Compound  Symmetry  System  Theory  Area fraction of {103} facets in the Wulff shape [%]
ordered Sn0.75Ge0.25  P-4m2  face: (1 0 3)  r²SCAN+rVV10  0.0